{"compound": "OH-terminated a-SiO₂, 4.1 OH/nm²", "system": "etch step (*O)2Si(OH)2 + HF(g) → (*O)SiF(OH)2 + *OH (HF breaking the Si-O back bond), at a site where one Si atom starts bonded to O at 1.60, O at 1.63, O at 1.64, O at 1.64 Å, 1.45 nm² cell", "method": "rev-vdW-DF2//r2SCAN+rVV10", "remark": "not checked against measurements; one patch of a glass that a learned potential made; one site of one small amorphous model; the surface is metastable, as it has a lower form", "adsorption energy E_ads prior to reaction, with negative values for exothermic adsorption [eV]": -0.74, "energy of the product relative to the separated reactants [eV]": -0.46, "ΔE (separated reactants → product, best site) [eV]": -0.81}